Hf₂Ga₃Al (space group Cmmm); r²SCAN; electrons per atom (filled shells, Al 3p) 2.0; band centre from the Fermi level (filled shells, Al 3p) -4.01 eV